Simulation summary

Mo substituting for Si at the (113) twin boundary in C54 TiSi2 (substituting for Si 1.9 Å from the boundary plane, one solute atom per 0.72 nm², with a the shortest axis and c the longest) was studied in r²SCAN (remark: not checked against measurements), where its segregation energy from substitutional solution in the TiSi2 bulk (negative when the solute is bound) equals -1.11 eV.

P substituting for Si at the coincidence interface of C54 TiSi2(001) with N-terminated TiN(111) (substituting on the most compressed Si site, one solute atom per 1.38 nm², matched at 7:19 surface cells, rotated by 4.2°, TiN strained by -3.1% and -3.6%, with a the shortest axis and c the longest) was studied in r²SCAN (remark: not checked against measurements; an idealized interface, with no sites tried inside the TiN; may depend strongly on the coverage), where its segregation energy from substitutional solution in the TiSi2 bulk (negative when the solute is bound) equals 0.81 eV.

Within RPBE, Mo_Ti at the coherent C54-TiSi2(001)/O-terminated SiO2(0001) (α-quartz) interface (one solute per 0.59 nm² of interface, 1:1 surface-cell match, rotation angle 0.1°, SiO2 under -2.9% and -3.4% in-plane strain, a shortest, c longest) (remark: not checked against measurements; an idealized interface, with no sites tried inside the SiO2) is found to have an E_seg,min (from a substitutional site in bulk TiSi2, negative if bound) of 0.11 eV.

Co_Ti at the coincidence-site interface between C54 TiSi2(001) and 3C-SiC(111) terminated by Si (substituting for Ti 3.4 Å from the interface plane, 1 solute per 0.59 nm², 3:7 surface-cell match, 10.7° rotation, SiC strained 1.6% and 1%, a < b < c setting) was studied in r²SCAN (remark: not checked against measurements; an idealized interface, with no sites tried inside the SiC), where its segregation energy from substitutional solution in the TiSi2 bulk (negative when the solute is bound) equals -0.96 eV.

Within RPBE, Si in place of Ti at the coincidence-lattice heterointerface of C54 TiSi2(001) and N-terminated wurtzite AlN(000-1) (area per antisite 0.79 nm², commensurate at 4:9 surface cells, twist angle of 0.1°, in-plane strains of 2.5% and 1.9% in AlN, lattice axes labelled a < b < c) (remark: not checked against measurements; an idealized interface, with no sites tried inside the AlN) is found to have an E_seg,min (from a substitutional site in bulk TiSi2, negative if bound) of -2.73 eV.